First-principles data

compound, space group, case, method, computed minimum direct energy gap [eV]
gallium aluminum nitride GaAlN2, P3m1, biaxially strained by -1.6% in the (0001) plane, GGA-PBEsol, 2.611